Computed values

- Fe1 Mn1 Se2 (P-3m1), -0.8% uniaxial strain along [0001]: GGA-PBE (remark: doubtful) electronic DOS in a window of about ±0.2 eV centered on the Fermi energy 0.421 states/eV per atom, spin polarization P close to the Fermi level 40.40 %
- C1 N3 V4 (Cmmm): BLYP electronic DOS in a window of about ±0.2 eV centered on the Fermi energy 0.753 states/eV per atom
- Ag2 Cu3 Se4 (P-43m): LDA (remark: doubtful) electronic DOS in a window of about ±0.2 eV centered on the Fermi energy 0.728 states/eV per atom
- Mo1 N4 W2 Zr1 (P2/m), +0.8% uniaxial strain along [100]: GGA-PBE (remark: doubtful: the k-mesh, or the interpolation on it, may be too coarse) electronic DOS in a window of about ±0.2 eV centered on the Fermi energy 0.419 states/eV per atom